According to LAK ΔSCF on r²SCAN geometries, an O atom (neighbours Zn at 1.87 Å (which has 4 O), Zn at 1.94 Å (5 O), Zn at 2.01 Å (5 O), Ga at 2.06 Å (4 O); 3.72 Å from the defect) at interstitial H (charge -1; as H on metal; nearest metals Ga at 1.7 Å, In at 2.3 Å, Ga at 2.5 Å, Ga at 2.6 Å and Zn at 3.1 Å) in a-InGaZnO4 (cooling rate 270 K/ps) (remark: not checked against measurements; a learned potential made the glass; usually not the lowest form at this charge; without the cell's charged background, about 0.2 eV higher per unit of positive charge) has an O 1s XPS binding energy shift vs. the mean over O atoms in the defect-free film of -0.17 eV.

At the r²SCAN ΔSCF on r²SCAN+rVV10 geometries level, an O atom (in C9H24HfN3O3; bonded to 2 O) of the adsorbed product of the step O-Hf(NEtMe)3* + O3 → O-Hf(NEtMe)2(NMeCHMe-OOOH)* (earlier: Hf(NEtMe)4 binds at O-H and loses NEtMe as HNEtMe) on (101) face of alpha-cristobalite SiO2 carrying 4.9 hydroxyls per square nanometre as single silanols (coverage 0.61 × 10¹⁴ cm⁻²) (remark: not checked against measurements; the product may have lower forms; less sure, as electrons probably drifted into a level that the hole pulls down) shows a core-level O 1s binding-energy shift (relative to O bonded to 2 O in gaseous O3) of -7.33 eV and a final-state (screening) part of the O 1s shift (relative to O bonded to 2 O in gaseous O3) of -2.91 eV.